[transition-state theory on RPBE with r²SCAN+rVV10's prefactor] isolated Cu adatom on Pt(111) under 1.5% biaxial compressive strain (remark: not checked against measurements; only a scale, as the barrier is under 3 kT): hopping rate per path in the easiest direction at 400 °C = 1.8e+11 s⁻¹